First-principles data

Crystal  Case  Method  Remark  Result
two-atom system of uncharged He and Be in free space  lowest-energy electronic solution found, head-on encounter, energy as E_CM  scalar-relativistic CCSD(T)  not checked against measurements  distance of closest approach (at 1 eV) 1.707 Å; distance of closest approach (at 3 eV) 1.133 Å; distance of closest approach (at 10 eV) 0.788 Å; distance of closest approach (at 30 eV) 0.564 Å; distance of closest approach (at 100 eV) 0.3464 Å; distance of closest approach (at 300 eV) 0.1827 Å
two-atom system of uncharged O and Zr in free space  lowest-energy electronic solution found, head-on encounter, energy as E_CM  scalar-relativistic CCSD(T)  not checked against measurements; less sure, as one determinant describes the pair poorly  distance of closest approach (at 300 eV) 0.644 Å
two-atom system of uncharged H and Hf in free space  lowest-energy electronic solution found, head-on encounter, energy as E_CM  scalar-relativistic CCSD(T)  not checked against measurements  distance of closest approach (at 300 eV) 0.3643 Å; distance of closest approach (at 1000 eV) 0.2209 Å; distance of closest approach (at 3000 eV) 0.1273 Å
two-atom system of uncharged Co and Sr in free space  lowest-energy electronic solution found, head-on encounter, energy as E_CM  scalar-relativistic ωB97M-V  not checked against measurements  distance of closest approach (at 1000 eV) 0.587 Å; distance of closest approach (at 3000 eV) 0.4076 Å
an isolated pair of neutral Li and I atoms  lowest electronic state found, head-on collision, by centre-of-mass energy  scalar-relativistic ωB97M-V  not checked against measurements  distance of closest approach (at 1000 eV) 0.3395 Å; distance of closest approach (at 3000 eV) 0.2061 Å
an isolated pair of neutral V and Bi atoms  lowest electronic state found, head-on collision, by centre-of-mass energy  scalar-relativistic ωB97M-V  not checked against measurements  distance of closest approach (at 1000 eV) 0.657 Å; distance of closest approach (at 3000 eV) 0.4707 Å
an isolated pair of neutral Ga and Pd atoms  lowest electronic state found, head-on collision, by centre-of-mass energy  scalar-relativistic LDA  not checked against measurements  distance of closest approach (at 1000 eV) 0.620 Å; distance of closest approach (at 3000 eV) 0.4492 Å
two-atom system of uncharged F and Re in free space  lowest-energy electronic solution found, head-on encounter, energy as E_CM  scalar-relativistic r2SCAN  not checked against measurements; lacks spin-orbit coupling, which matters here  distance of closest approach (at 1 eV) 1.440 Å; distance of closest approach (at 3 eV) 1.394 Å; distance of closest approach (at 10 eV) 1.274 Å; distance of closest approach (at 30 eV) 1.108 Å; distance of closest approach (at 100 eV) 0.892 Å
two-atom system of uncharged Br and Rh in free space  lowest-energy electronic solution found, head-on encounter, energy as E_CM  scalar-relativistic ωB97M-V  not checked against measurements  distance of closest approach (at 1000 eV) 0.643 Å; distance of closest approach (at 3000 eV) 0.4625 Å
two-atom system of uncharged B and Rh in free space  lowest-energy electronic solution found, head-on encounter, energy as E_CM  scalar-relativistic PBE0  not checked against measurements  distance of closest approach (at 1 eV) 1.261 Å; distance of closest approach (at 3 eV) 1.219 Å; distance of closest approach (at 10 eV) 1.121 Å; distance of closest approach (at 30 eV) 0.976 Å; distance of closest approach (at 100 eV) 0.781 Å; distance of closest approach (at 300 eV) 0.581 Å
an isolated pair of neutral Ar and Mo atoms  lowest electronic state found, head-on collision, by centre-of-mass energy  scalar-relativistic PBE0  not checked against measurements  distance of closest approach (at 1000 eV) 0.557 Å; distance of closest approach (at 3000 eV) 0.3808 Å
two-atom system of uncharged C and Cs in free space  lowest-energy electronic solution found, head-on encounter, energy as E_CM  scalar-relativistic r2SCAN  not checked against measurements  distance of closest approach (at 1000 eV) 0.4405 Å; distance of closest approach (at 3000 eV) 0.2785 Å
two-atom system of uncharged Sn and Pt in free space  lowest-energy electronic solution found, head-on encounter, energy as E_CM  scalar-relativistic MP2  not checked against measurements; lacks spin-orbit coupling, which matters here  distance of closest approach (at 1 eV) 1.844 Å; distance of closest approach (at 3 eV) 1.795 Å; distance of closest approach (at 10 eV) 1.678 Å; distance of closest approach (at 30 eV) 1.506 Å; distance of closest approach (at 100 eV) 1.259 Å; distance of closest approach (at 300 eV) 1.010 Å
an isolated pair of neutral He and La atoms  lowest electronic state found, head-on collision, by centre-of-mass energy  scalar-relativistic ωB97M-V  not checked against measurements  distance of closest approach (at 1000 eV) 0.295 Å; distance of closest approach (at 3000 eV) 0.1726 Å
two-atom system of uncharged Li and Ag in free space  lowest-energy electronic solution found, head-on encounter, energy as E_CM  scalar-relativistic ωB97M-V  not checked against measurements  distance of closest approach (at 1 eV) 1.590 Å; distance of closest approach (at 3 eV) 1.449 Å; distance of closest approach (at 10 eV) 1.215 Å; distance of closest approach (at 30 eV) 0.979 Å; distance of closest approach (at 100 eV) 0.721 Å; distance of closest approach (at 300 eV) 0.506 Å
two-atom system of uncharged Nb and Mo in free space  lowest-energy electronic solution found, head-on encounter, energy as E_CM  scalar-relativistic Hartree-Fock  not checked against measurements  distance of closest approach (at 3 eV) 1.926 Å; distance of closest approach (at 10 eV) 1.598 Å; distance of closest approach (at 30 eV) 1.365 Å; distance of closest approach (at 100 eV) 1.123 Å; distance of closest approach (at 300 eV) 0.907 Å; distance of closest approach (at 1000 eV) 0.667 Å